- GaAlO3 [R32, no. 155]: PBEsol total (electronic + ionic) dielectric constant 12.7
- CuCr3N [Pm-3m, no. 221]: PBE (remark: doubtful: a missing or small moment may come from starting with too little spin, or none) enthalpy of formation -0.07 eV per atom
- Nb2Al2Pb3BaO12 [I4mm, no. 107]: HSE06@PBE calculated E_gap 2.64 eV
- GeSb2S4, sheet: LDA (remark: doubtful) electron affinity χ 6.20 eV
- Nb2BiTaLi4O12 [R3, no. 146], +3% strain applied along the [0001] axis: SevenNet-l3i5 (machine-learned potential) energy difference ΔE with respect to the unstrained lattice 5.087 meV per atom, longitudinal stress in uniaxial tension (+) or compression (−) 4.868 GPa
- PbMg2Si [P63/mmc, no. 194]: PBE (remark: doubtful: it includes the strain energy of another functional's geometry) enthalpy of formation 0.37 eV per atom
- Pr4V7Sn2Ge4 [C2/m]: PBE enthalpy of formation -0.29 eV per atom
- Ge4SnSiN8 [R3m], -0.5% biaxial strain in the (0001) plane: r2SCAN CBM effective mass 0.39 mₑ